Computed values

Formula, Space group, experiment, Method, Result
Cl1 F3 Ge1 Sn1, P2₁3, -, HSE06, computed least direct gap 4.81 eV; computed band gap with spin-orbit coupling 4.70 eV
Be1 Te1, P6₃mc, "Be1 Te1 (F-43m): band gap = 2.8 eV (indirect), density = 5.09 g/cm³; Be1 Te1 (zinc blende, F-43m): smallest direct gap = 4.1 eV (300 K, optical reflection)", HSE06, computed least direct gap 3.71 eV; computed band gap with spin-orbit coupling 2.55 eV; density 5.09 g/cm³; energy above competing phases -498 meV/atom
Re1 Te2, P1̄, -, HSE06, computed least direct gap 1.26 eV; computed band gap with spin-orbit coupling 0.82 eV
Mg1 Na2 O12 Si4 Sn1, C2, -, HSE06, computed least direct gap 5.67 eV; computed band gap with spin-orbit coupling 5.65 eV
Ag1 Au2 Nb1 Te4, P4̄2m, -, r2SCAN+rVV10, computed least direct gap 1.33 eV
Cs2 Ge1 Mg1 Se2 Te2, C2/c, -, HSE06+D3, computed least direct gap 2.32 eV; computed band gap with spin-orbit coupling 2.11 eV; density 4.55 g/cm³; energy above competing phases 38 meV/atom
As1 Ga3 Se1 Te2, Pmm2, -, r2SCAN+rVV10, computed least direct gap 0.95 eV
As1 Bi1 S3, Pnma, -, HSE06, computed least direct gap 1.18 eV